Simulation summary

nitratine (NNaO₃) (at 4 gigapascals) was studied in r²SCAN, where its electron band mass equals 2.72 mₑ.
tetragonal InS₄SbTl₂ [P-42m] was studied in PW91, where its electron band mass equals 0.41 mₑ.